Calculated properties

YCu3Au2 (space group P6/mmm, No. 191)
functional: r2SCAN
mean Bader charge (Y): 1.83 e
mean Bader charge (Cu): -0.03 e
mean Bader charge (Au): -0.88 e

Sc2FeGa3 (space group P-1)
functional: r2SCAN
mean Bader charge (Sc): 1.50 e
mean Bader charge (Fe): -0.55 e
mean Bader charge (Ga): -0.82 e

KCdAsO4 (space group R-3)
functional: r2SCAN
mean Bader charge (K): 0.88 e
mean Bader charge (Cd): 1.38 e
mean Bader charge (As): 2.78 e
mean Bader charge (O): -1.26 e

YCu4In6 (space group I-42m, No. 121)
functional: r2SCAN
mean Bader charge (Y): 1.55 e
mean Bader charge (Cu): -0.37 e
mean Bader charge (In): -0.01 e